[DFT (r2SCAN)] D023 Al3Zr(114) / 7.7 Cl atoms per nm² / D023 Al3Zr(114) junction, layers listed bottom-up, with close-packed rows aligned and the two leads in twin orientation (remark: an idealized interface; a lower structure may exist): mean net atomic charge of interlayer Cl (Bader analysis) = -0.83 e, closest Cl-Al approach = 2.23 Å, closest Cl-Zr approach = 2.46 Å
[HSE06 on r2SCAN geometries] Rh_i in amorphous Si3N4, q = +1, midgap Fermi level, mean over the most stable site in each supercell (remark: not checked against measurements; a learned potential made the glass; the guest binds to a flaw of the glass in some cells): solution energy relative to a free Rh atom = -2.99 eV
[hybrid DFT (HSE06)] zinc-blende BP [F-43m], point defect Al(B), using elemental reference phases for the atomic chemical potentials (remark: not checked against measurements): formation energy with the Fermi level at midgap = 1.99 eV, preferred defect charge q with the electron chemical potential at mid-gap = 0.00 e, E_f(q = 0, EF = E_VBM) = 1.99 eV
[DFT (r2SCAN)] SiC [P6_3mc], Si-site Ti impurity at the basal 90° Shockley partial dislocation with C core, 4H polytype, Burgers vector 1/3⟨1-100⟩, line along ⟨11-20⟩, glide plane (0001), core structure: glide set, with the double-period reconstruction, one defect per 12.3 Å of line (remark: this method missed its lab check in Si): defect–dislocation interaction energy, attraction counted as positive, Fermi energy 0.48 eV above the valence band edge = 0.74 eV, defect–dislocation interaction energy, attraction counted as positive, Fermi energy 2.4 eV above the valence band edge = 1.80 eV
[ωB97M-V//ωB97X-D3(BJ)] the gas-phase ion-pair formation e⁻ + Nb(SH)3 → Nb(SH)2⁺ + SH⁻ + e⁻ (remark: not checked against measurements; the neutral has a lower form): 0 K thermochemical limit for the reaction = 8.60 eV
[PBEsol ΔSCF on r2SCAN geometries] InGaZnO4 [P2/m], V(In)-W(In) complex, Ga and Zn ordered in rows, charge 0, on the In site with 6 O at 2.15 to 2.21 Å and the In site with 6 O at 2.17 to 2.23 Å, atom: W with 6 O at 1.83 to 2.17 Å, part of the defect (remark: such values missed their lab check, which had only other elements; less sure, as charge may have moved towards the hole): W 4f core-level binding energy shift relative to substitutional W on the Ga site in charge state +3 = -1.15 eV
[r2SCAN+rVV10] amorphous SiO2 surface with 4.1 OH groups per nm², band of the umbrella of CH3 bonded to N (2 modes per cell) at the reacting site after the step O-H* + SiMe3(NMe2) → O-SiMe2(NMe2)* + CH4, 1.5 nm² supercell (remark: such values missed their lab check in r2SCAN+rVV10; one small patch, and a learned potential made the glass; noisy force constants; the product may have lower forms): intensity-weighted band center in the harmonic approximation = 1449 cm⁻¹, vibrational wavenumber in the harmonic approximation with hydrogen exchanged for deuterium = 1093 cm⁻¹
[CCSD(T)//ωB97X-D3(BJ)] gas-phase dissociative electron attachment e⁻ + SiH3(nPr) → SiH3⁻ + nPr (remark: not checked against measurements): 0 K thermochemical limit for the reaction = 2.22 eV